First-principles data

At the LAK on r2SCAN geometries level, an In atom (bonded to 6 O at 2.08 to 2.46 Å) in amorphous In-Ga-Zn-O (In:Ga:Zn = 3:2:1) (no defects, quench #1) (remark: such values missed their lab check, which had only other elements; a learned potential made the glass) shows a ¹¹⁵In NQCC (C_Q) of 256 MHz.
At the LAK on r2SCAN geometries level, an In atom (with a share of the trapped electrons; neighbours O at 2.16, 2.19, 2.48 and 2.56 Å; nearest metal Ga at 2.61 Å; 1.82 Å from the defect) at an O vacancy holding one H (charge -1; as H on metal; the missing O was bonded to 3 Ga; nearest metals Ga at 1.6 Å, In at 1.8 Å, Ga at 2.1 Å, Ga at 3.1 Å and Ga at 3.4 Å) in amorphous indium gallium oxide with an atomic In:Ga ratio of 1:5 (remark: such values missed their lab check, which had only other elements; a learned potential made the glass; metals trap two of the electrons, and in HSE06 such forms are almost never as stable as charge +1; the sign means little, as η is near 1) shows a ¹¹⁵In NQCC (C_Q) of 301 MHz and a quadrupolar asymmetry parameter ηQ of 0.96.
At the DFT-r2SCAN level, an In atom (neighbours O at 2.06, 2.08, 2.12 and 2.25 Å; H at 1.81 Å; nearest metal In at 3.14 Å; 1.81 Å from the defect) at an O vacancy holding one H (charge -1; as H on metal; the missing O was bonded to 4 In; nearest metals In at 2.2 Å, In at 2.2 Å, In at 2.2 Å, In at 2.3 Å and In at 3.6 Å) in amorphous In-Ga-Zn-O (In:Ga:Zn = 10:1:1) (remark: such values missed their lab check, which had only other elements; a learned potential made the glass; it may ionize in a larger cell; metals trap two of the electrons, and in HSE06 such forms are almost never as stable as charge +1; the sign means little, as η is near 1) shows a ¹¹⁵In NQCC (C_Q) of -119 MHz and a quadrupolar asymmetry parameter ηQ of 0.95.
At the HSE06 on r2SCAN geometries level, an In atom (neighbours O at 2.13, 2.19, 2.20 and 2.23 Å; H at 1.76 Å; nearest metal In at 3.26 Å; 1.76 Å from the defect) at an O vacancy holding one H (charge -1; as H on metal; the missing O was bonded to 3 In; nearest metals In at 2.1 Å, In at 2.4 Å, In at 2.5 Å, In at 3.2 Å and In at 3.6 Å) in amorphous form of In2O3 (remark: such values missed their lab check, which had only other elements; a learned potential made the glass; it may ionize in a larger cell; metals trap two of the electrons, and in HSE06 such forms are almost never as stable as charge +1; includes a lasting rearrangement of the glass) shows a ¹¹⁵In NQCC (C_Q) of -237 MHz and a quadrupolar asymmetry parameter ηQ of 0.66.
According to r2SCAN with semicore states, an In atom (bonded to 6 O at 2.12 to 2.42 Å) in amorphous form of InGaZnO4 (no defects, quench #3) (remark: such values missed their lab check, which had only other elements; a learned potential made the glass) has a ¹¹⁵In NQCC (C_Q) of 99 MHz.
According to HSE06 on r2SCAN geometries, an In atom (bonded to 6 O; 2.95 Å from the defect) at interstitial H (charge -1; as a hydroxyl; nearest metals Zn at 2.5 Å, In at 2.7 Å, Zn at 2.7 Å, In at 3.0 Å and Ga at 3.1 Å) in amorphous In-Ga-Zn-O (In:Ga:Zn = 2:2:1) (remark: such values missed their lab check, which had only other elements; a learned potential made the glass; metals trap two of the electrons, and in HSE06 such forms are almost never as stable as charge +1) has a ¹¹⁵In NQCC (C_Q) of -241 MHz.
At the r2SCAN with semicore states level, an In atom (bonded to 5 O at 2.07 to 2.24 Å) in amorphous In-Zn oxide (In:Zn = 2:1) (defect-free, quenched sample 1) (remark: such values missed their lab check, which had only other elements; a learned potential made the glass) shows a ¹¹⁵In NQCC (C_Q) of -321 MHz.
At the DFT-r2SCAN level, an In atom (bonded to 6 O; 2.79 Å from the defect) at interstitial H (charge +1; as a hydroxyl; nearest metals In at 2.6 Å, In at 2.8 Å, Ga at 2.8 Å, In at 2.9 Å and Ga at 3.1 Å) in amorphous In-Ga-Zn oxide (In:Ga:Zn = 2:1:1) (remark: such values missed their lab check, which had only other elements; a learned potential made the glass) shows a ¹¹⁵In NQCC (C_Q) of 131 MHz and a quadrupolar asymmetry parameter ηQ of 0.45.
According to HSE06 on r2SCAN geometries, an In atom (bonded to 6 O at 2.11 to 2.27 Å) in amorphous indium gallium oxide with an atomic In:Ga ratio of 3:1 (no defects, quench #2) (remark: such values missed their lab check, which had only other elements; a learned potential made the glass) has a ¹¹⁵In NQCC (C_Q) of 225 MHz.
According to r2SCAN with semicore states, an In atom (bonded to 5 O at 2.07 to 2.20 Å) in amorphous In-Ga-Zn oxide (In:Ga:Zn = 5:1:6) (defect-free, quenched sample 2) (remark: such values missed their lab check, which had only other elements; a learned potential made the glass) has a ¹¹⁵In NQCC (C_Q) of 234 MHz.
According to LAK on r2SCAN geometries, an In atom (bonded to 6 O at 2.11 to 2.39 Å) in amorphous indium gallium oxide with an atomic In:Ga ratio of 1:1 (no defects, quench #4) (remark: such values missed their lab check, which had only other elements; a learned potential made the glass) has a ¹¹⁵In NQCC (C_Q) of 56 MHz.
According to HSE06 on r2SCAN geometries, an In atom (with a share of the trapped electrons; neighbours O at 2.12, 2.16, 2.33 and 2.39 Å; nearest metal Ga at 2.64 Å; 2.3 Å from the defect) at an O vacancy holding one H (charge -1; as H on metal; the missing O was bonded to 2 In and 2 Zn; nearest metals Zn at 2.0 Å, In at 2.3 Å, In at 2.4 Å, Ga at 2.5 Å and Zn at 2.6 Å) in amorphous In-Ga-Zn-O (In:Ga:Zn = 3:1:1) (remark: such values missed their lab check, which had only other elements; a learned potential made the glass; it may ionize in a larger cell; metals trap two of the electrons, and in HSE06 such forms are almost never as stable as charge +1; the sign means little, as η is near 1) has a ¹¹⁵In NQCC (C_Q) of 306 MHz and a quadrupolar asymmetry parameter ηQ of 0.94.
At the LAK on r2SCAN geometries level, an In atom (bonded to 4 O; 3.01 Å from the defect) at interstitial H (charge +1; as a hydroxyl; nearest metals Ga at 2.4 Å, In at 2.6 Å, In at 2.6 Å, Zn at 2.7 Å and In at 2.8 Å) in amorphous In-Ga-Zn oxide (In:Ga:Zn = 3:1:2) (remark: such values missed their lab check, which had only other elements; a learned potential made the glass) shows a ¹¹⁵In NQCC (C_Q) of 218 MHz.
According to HSE06 on r2SCAN geometries, an In atom (bonded to 6 O; 3.66 Å from the defect) at an O vacancy (charge +2; the missing O was bonded to 2 In and 1 Ga; nearest metals Ga at 2.1 Å, In at 2.4 Å, In at 2.7 Å, Ga at 3.0 Å and Ga at 3.4 Å) in amorphous In-Ga oxide (In:Ga = 1:2) (remark: such values missed their lab check, which had only other elements; a learned potential made the glass) has a ¹¹⁵In NQCC (C_Q) of 181 MHz.
At the r2SCAN with semicore states level, an In atom (bonded to 5 O at 2.04 to 2.20 Å) in amorphous indium zinc oxide with an atomic In:Zn ratio of 1:5 (no defects, quench #2) (remark: such values missed their lab check, which had only other elements; a learned potential made the glass) shows a ¹¹⁵In NQCC (C_Q) of -111 MHz.
According to HSE06 on r2SCAN geometries, an In atom (bonded to 4 O; 3.60 Å from the defect) at an O vacancy (charge 0; the missing O was bonded to 1 Ga and 2 Zn; nearest metals Ga at 1.6 Å, Zn at 1.7 Å, Zn at 1.7 Å, Zn at 3.0 Å and Zn at 3.2 Å) in amorphous In-Ga-Zn-O (In:Ga:Zn = 5:1:3) (remark: such values missed their lab check, which had only other elements; a learned potential made the glass) has a ¹¹⁵In NQCC (C_Q) of -307 MHz.